Calculated properties

Calculations on AuNiZr2 (P4mm, No. 99) with HSE06 hybrid DFT yield an electronic density of states near the Fermi level (within about 0.2 eV) of 0.471 states/eV per atom and a Fermi velocity averaged over the Fermi surface of 5.124 10⁵ m/s.